Simulation summary

1. the reaction Rh(cod)Cp(g) + 5/4 CH3OH(g) → Rh(s) + 13/8 cod(g) + 5/4 HCHO(g), cod: 1,5-cyclooctadiene: CCSD(T) with measured sublimation enthalpies ΔH(298 K) of reaction 0.80 eV
2. reaction Al(C2H5)3(g) + 1/2 [NiCl2]2(g) → Ni(s) + Al(C2H5)Cl2(g) + C2H4(g) + C2H6(g): ωB97M-V with measured sublimation enthalpies (remark: this method missed its lab check) ΔH(298 K) of reaction -2.68 eV
3. the reaction 2 NiCp2(g) + 3 Al(CH3)3(g) + 13/2 H2(g) → Ni2Al3(s) + 4 CpH(g) + 9 CH4(g): ωB97M-V with measured sublimation enthalpies and rev-vdW-DF2's formation energy of the solid (remark: this method missed its lab check) ΔH(298 K) of reaction -9.61 eV
4. the reaction Ru(hfac)2(CO)2(g) + 12 O3(g) + 5 H2(g) → Ru(s) + 6 CO2(g) + 6 CO(g) + 12 O2(g) + 12 HF(g), hfac: hexafluoroacetylacetonate: ωB97M(2) with measured sublimation enthalpies (remark: the same calculation in ωB97M-V missed its lab check) ΔH(298 K) of reaction -49.75 eV